Calculated properties

When C2H2Cl4 in P21/c is calculated with LDA (remark: doubtful), the hole eff. mass (directional harmonic avg.) is 2.868 m0.
We ran PBEsol on Cs2LiLaI6 in Fm-3m (remark: doubtful) and found that its hole eff. mass (directional harmonic avg.) is 0.930 m0.
When NaCdCl3 in R-3 (on the lattice of NaCdBr3) is calculated with PBEsol (remark: doubtful), the hole eff. mass (directional harmonic avg.) is 2.708 m0.
When CoRh3As4S4 in R3 is calculated with r2SCAN, the hole eff. mass (directional harmonic avg.) is 0.455 m0.
When CaB2S4 in I4/m is calculated with r2SCAN (remark: doubtful), the hole eff. mass (directional harmonic avg.) is 1.065 m0.
When LiTlBr2Cl2 in Cm is calculated with r2SCAN+D3(BJ) (remark: doubtful), the hole eff. mass (directional harmonic avg.) is 1.215 m0.
When Ge2BiNbO6 in R3 is calculated with optB88-vdW, the hole eff. mass (directional harmonic avg.) is 0.776 m0.
We ran LDA on SrGe2Br6 in C2/m and found that its hole eff. mass (directional harmonic avg.) is 1.021 m0.
We ran rVV10 on C4H9NO3 in P212121 (remark: doubtful) and found that its hole eff. mass (directional harmonic avg.) is 2.658 m0.
When carbonyl sulfide in R3m (+2% biaxial strain in the (10-10) plane, other dimensions held) is calculated with rev-vdW-DF2 (remark: doubtful), the hole eff. mass (directional harmonic avg.) is 3.759 m0.
When MgCdZnSe3 in P63mc (at 3 GPa) is calculated with PBEsol, the hole eff. mass (directional harmonic avg.) is 0.334 m0 and the median energy of optical transitions is 5.375 eV.
When CaPb3Ge2O8 in C2 (+1% uniaxial strain along [010], other dimensions held) is calculated with PBEsol (remark: doubtful), the hole eff. mass (directional harmonic avg.) is 1.177 m0.
When C5H5FBrN in P21/m (at 3 GPa) is calculated with r2SCAN+D4, the hole eff. mass (directional harmonic avg.) is 1.831 m0.
When lanthanum disilicate in C2/m is calculated with MVS (remark: doubtful), the hole eff. mass (directional harmonic avg.) is 1.315 m0.
We ran PBEsol on β-CuCNS in P63mc (+3.38% shear strain between [0001] and [11-20]) and found that its hole eff. mass (directional harmonic avg.) is 0.721 m0, its strain-induced change in total energy is 0.531 meV atom⁻¹ and its σ_shear is 0.307 GPa.
We ran r2SCAN on H4PbAsCl3 in R3 and found that its hole eff. mass (directional harmonic avg.) is 0.225 m0.
We ran LAK on Ce2HfO6 in P-3m1 (-3% uniaxial strain along [0001], other dimensions held) and found that its hole eff. mass (directional harmonic avg.) is 1.812 m0, its strain-induced change in total energy is 11.90 meV atom⁻¹ and its uniaxial tensile stress (negative in compression) is -9.336 GPa.
When Cs2NaSbClF5 in I4mm is calculated with r2SCAN (remark: doubtful), the hole eff. mass (directional harmonic avg.) is 3.970 m0.
When SrGe2I6 in C2/m (+1% biaxial strain in the (001) plane) is calculated with rev-vdW-DF2 (remark: doubtful), the hole eff. mass (directional harmonic avg.) is 0.861 m0.
We ran PBEsol on BeTe in F-43m (-1.2% uniaxial strain along [110]) and found that its hole eff. mass (directional harmonic avg.) is 0.282 m0, its strain-induced change in total energy is 1.181 meV atom⁻¹ and its uniaxial tensile stress (negative in compression) is -1.312 GPa.
When Al6GaP4As3 in R3m is calculated with r2SCAN+D3(BJ), the hole eff. mass (directional harmonic avg.) is 0.318 m0.
We ran LDA on GeSe2 in I-42d (at 6 GPa) and found that its hole eff. mass (directional harmonic avg.) is 0.245 m0.
When copper(I) cyanide in P6mm is calculated with LDA, the hole eff. mass (directional harmonic avg.) is 2.554 m0.
We ran rev-vdW-DF2 on ZrHf3SSe7 in Cm (remark: doubtful: the gap is so narrow that the bands may be inverted) and found that its hole eff. mass (directional harmonic avg.) is 0.248 m0.
We ran r2SCAN on copper thiophosphate in I-42m and found that its hole eff. mass (directional harmonic avg.) is 0.494 m0.
We ran PBEsol on Al4Se4TeS in Pmm2 (+3% biaxial strain in the (100) plane, other dimensions held) (remark: doubtful) and found that its hole eff. mass (directional harmonic avg.) is 1.554 m0.
We ran r2SCAN on LiYbSe2 in R-3m (remark: 4f levels left out) and found that its hole eff. mass (directional harmonic avg.) is 0.681 m0.
We ran LDA on Sr2CaSn3O9 in Pm and found that its hole eff. mass (directional harmonic avg.) is 2.453 m0.
When CdPb4S4Se in R3m is calculated with PBEsol, the hole eff. mass (directional harmonic avg.) is 0.193 m0.
When K4NaLiB2P4 in Cm (at 3 GPa) is calculated with SCAN, the hole eff. mass (directional harmonic avg.) is 1.075 m0 and the median energy of optical transitions is 4.732 eV.
When C4H4I2CdN2 in C2/c is calculated with rVV10, the hole eff. mass (directional harmonic avg.) is 0.635 m0, the polycrystalline shear modulus in the Voigt-Reuss-Hill approximation is 6.39 GPa, the polycrystalline Young's modulus (Hill) is 16.99 GPa and the polycrystalline Poisson's ratio ν (Hill average) is 0.329.
When MgNb2O6 in P-31m (on the lattice of MgV2O6) is calculated with r2SCAN (remark: doubtful: two programs disagree under PBEsol), the hole eff. mass (directional harmonic avg.) is 1.536 m0.